Computed values

sodium bromide (Pm-3m) (cell parameters taken from NaCl) was studied in GW (G0W0@PBEsol), where its calculated smallest direct gap equals 6.329 eV. When unstrained NaBr (Fm-3m) is measured, the band gap is 7.7 eV (single crystal).
WS3 (P4/ncc) was studied in DFT-HSE06, where its calculated smallest direct gap equals 1.420 eV.
Within GW (G0W0@PBE), lanthanum yttriate (P3m1) is found to have a calculated smallest direct gap of 6.280 eV.
Within HSE06@PBE, ordered W0.5Mo0.5O3 (Pmn2_1) is found to have a calculated smallest direct gap of 3.899 eV.